Task: estimate the rSCAN result for zinc-blende HgSe(110) surface (4.3 Å thick) (remark: doubtful: it includes the strain energy of another functional's geometry).
Answer: E_surf 0.2 J m-2

Task: estimate the SevenNet-0 (machine-learned potential) result for FeNi3(100) surface in Pmmn (4.1 Å thick).
Answer: E_surf 1.9 J m-2

Task: estimate the PET-OMAD-S (machine-learned potential) result for NbTa2C3(001) surface in I4/mmm (6.7 Å thick).
Answer: E_surf 1.6 J m-2

Q: What does PBE give for the (100) surface of RhCuAl4 in I422 (12.1 Å film)?
A: The E_surf is 1.5 J m-2.